Simulation summary

| Compound | Symmetry | Case | Method | Remark | Result |
|---|---|---|---|---|---|
| InGaZnO4 | P2/m | W on Ga's site, Ga and Zn ordered in rows, charge +2, spin 1/2, about Cs symmetry, nucleus: In with 6 O at 2.15 to 2.32 Å, 3.73 Å from the atom with the most spin | DFT-HSE06 | sensitive to the k-mesh | quadrupole coupling eQVzz/h of ¹¹⁵In 221 MHz; field-gradient asymmetry η 0.49; net spin on the atom (in its Voronoi cell) 0.006 electrons; net s spin on the atom (in its PAW sphere) 0.003 electrons; net p spin on the atom (in its PAW sphere) 0.003 electrons; net d spin on the atom (in its PAW sphere) 0.001 electrons |
| Ge-I | - | C-vacancy complex, most stable geometry for each charge state | DFT-r2SCAN | the spin is unsure | lowest principal value of the elastic dipole (positive if it expands the crystal) (charge -1, Fermi level at the valence band top) -18.7 eV; middle principal value of the elastic dipole (positive if it expands the crystal) (charge -1, Fermi level at the valence band top) -18.7 eV; highest principal value of the elastic dipole (positive if it expands the crystal) (charge -1, Fermi level at the valence band top) -4.9 eV |
| α-quartz SiO2(0001) with 9.7 geminal silanols per nm² | - | etch step (*O)SiF3 + HF(g) + NH3(g) → *OH + NH3(g) + SiF4(g) (HF breaking the last Si-O back bond, with NH3 as the proton's relay; once the site has reacted with 1 HF), 1.44 nm² cell | HSE06-D3(BJ)//r2SCAN+rVV10 | not checked against measurements; a proton is already shared or passed in the adsorbed state | co-adsorption energy of both molecules before reaction (negative if bound) -1.35 eV |
| BiSbTe3 | P2/m | interstitial Ru atom, chemically ordered alloy | DD-RSH-CAM | a lower state may be missing; this method missed its lab check | lowest stable charge 0.00 e |
| a-InGaZnO (In:Ga:Zn = 1:4:1) | - | Ga atom (bonded to 5 O; 2.27 Å from the defect) at interstitial H (charge -1; as a hydroxyl; nearest metals Ga at 2.3 Å, Ga at 2.4 Å, Ga at 2.6 Å, Ga at 2.7 Å and Ga at 2.8 Å) | DFT-r2SCAN | such values missed their lab check; a learned potential made the glass; metals trap two of the electrons, and in HSE06 such forms are almost never as stable as charge +1; includes a lasting rearrangement of the glass | quadrupole coupling C_Q of ⁷¹Ga -17.6 MHz; field-gradient asymmetry η 0.66 |
| hydroxylated monoclinic ZrO2(-111), with 4.5 bridging OH per nm² | - | C atom (bonded to 3 H and N; one of 6 alike) of intact adsorbed SiH(NMe2)3, coverage 0.75 per nm² | HSE06 ΔSCF on r2SCAN+rVV10 geometries | not checked against measurements; a bond of the surface opens | core-level C 1s binding-energy shift (relative to C bonded to 3 H and N in gaseous SiH(NMe2)3) -0.56 eV |
| bare C54-TiSi2(001) | - | surface Ti atom (bonded to 7 Si, and to N of the adsorbate; 0.3 Å above the adsorbate-free surface's top heavy atom) beside intact adsorbed W(NtBu)2(NMe2)2, coverage 0.64 per nm² | PBEsol ΔSCF on r2SCAN+rVV10 geometries | its lab check passed, but had no case like this; the thin slab distorts; the surface is metastable, as it has a lower form; partly dissociated, with a bond stretched by over 18%; its calibration, in a metal, may not carry over; a bond of the surface opens | core-level Ti 2p3/2 binding energy (from the Fermi level, calibrated to one measured line) 454.09 eV |
| isolated Co adatom on Cu(111) with 25% Cr in the top layer | - | - | DFT-PBEsol | not checked against measurements; the program warned about an electronic state; functionals disagree on its spin; the added element's arrangement is assumed | hopping diffusion barrier in the easiest direction 0.211 eV |
| wurtzite BeO | P63mc | B on Be's site next to F on O's site, in its lowest form at each charge | DFT-HSE06 | not checked against measurements | change in formation energy at a hydrostatic volume change of -1.5% (charge -1, Fermi level at the valence band top) 227 meV; change in formation energy at a hydrostatic volume change of +1.5% (charge -1, Fermi level at the valence band top) -228 meV; change in formation energy at -2% biaxial strain in the (001) plane (charge -1, Fermi level at the valence band top) 475 meV; change in formation energy at +2% biaxial strain in the (001) plane (charge -1, Fermi level at the valence band top) -710 meV; change in formation energy at -1% strain under uniaxial stress along [100] in the most favourable orientation (charge -1, Fermi level at the valence band top) 67 meV; change in formation energy at +1% strain under uniaxial stress along [100] in the most favourable orientation (charge -1, Fermi level at the valence band top) -150 meV |
| InSb (F-43m) with Si on 6.25% of the In sites (9.0×10²⁰ cm⁻³) | - | periodic array of neutral dopants, at the undoped r2SCAN+rVV10 lattice | DFT-r2SCAN | the same calculation in HSE06 missed its lab check | change from spin-orbit coupling in the optical effective mass (undoped host with as many electrons in rigid bands) 1 % |
| aqueous-phase hydrolysis of the Ta-O linkage by water in the TaO(OH)2-OTaO(OH)2 cluster representing Ta2O5 | - | hydrolysis in pure H₂O, 4 explicit waters in addition to the reactants | ωB97M-V/SMD//B3LYP-D4 | this method missed its lab check; includes the metal's uptake of water; the metal may hold too few waters; forms with a further bridge, which can be much lower, were left out | electronic energy of the reactant complex relative to the separated reactants -169.5 kJ/mol; electronic energy of the transition state relative to the separated reactants (Ta-O breaks) -107.3 kJ/mol; electronic energy of the product complex relative to the separated reactants -130.6 kJ/mol |
| first-order saddle point along the gas-phase abstraction path from SiCl(CH3)3 + GeH3 to Si(CH3)3 + GeH3Cl | - | via the spin-doublet route | ωB97X-D3(BJ) | - | magnitude of the imaginary frequency 91 cm-1; Si-Ge distance (additional bond between the two reactants) 2.59 Å; Si-Ge Mayer bond order (additional bond between the two reactants) 0.58; total Hirshfeld charge on the first reactant's atoms -0.06 e; net spin population on the first reactant's atoms 0.64 |
| Pt2Si | I4/mmm | unsupported Ø 0.63 nm nanowire with [100] axial orientation, made, periodic Pt5Si3 cell of 8 atoms, current parallel to the wire, at 300 K | RPBE on rescaled r2SCAN geometries | not checked against measurements; partly reconstructed from the ideal cut; gapped, so only thermal carriers conduct and the value is very unsure | ballistic conductance 1.26 G₀; ballistic conductance per cross-sectional area 0.304 ×10¹⁵ S/m²; ratio to the bulk's ballistic conductance per area 0.621; ratio to the bulk's conductivity (at the same constant relaxation time) 0.347 |
| elementary step Mo(NH2)(HI)I2* → Mo(NH2)I2* + HI* on the Mo/N termination of β-Mo2N(001) | - | - | RPBE//rev-vdW-DF2 | close to its periodic image, so may depend on the cell's size | activation barrier from the adsorbed reactant 0.10 eV |
| monoclinic (P21/c) ZrO2 with Ce on 12.5% of the cation sites | - | clamped to the polar phase's (111) plane at +2% biaxial strain, in its own lowest orientation, one quasi-random Zr28Ce4O64 cell | HSE06 on r2SCAN+rVV10 geometries | not checked against measurements | highest filled level relative to the polar Pca21 film's (aligned at the anions) -0.16 eV; lowest empty level relative to the polar Pca21 film's (aligned at the anions) 0.19 eV |
| t-Te | - | interstitial Ti atom | DFT-HSE06 | an unsure finite-size correction; a lower state may be missing; spin-orbit coupling matters here, and is left out; less sure for a partly filled d or f shell; a charge may not be stable; this method missed its lab check | transition level above valence band (+3/+2) 0.00 eV; transition level below conduction band (+3/+2) 0.61 eV; transition level below conduction band (+2/+1) 0.34 eV |